First-principles data

When KB$_2$AsO$_6$ (space group R$\bar{3}$, No. 148) (on the lattice of KB2SbO6) is calculated with HSE06 hybrid DFT, the bulk modulus B is 47 GPa.

When neptunium monoselenide (NpSe) (space group Fm$\bar{3}$m, No. 225) is calculated with DFT-LDA, the magnetic moment is 2.0 μB/atom.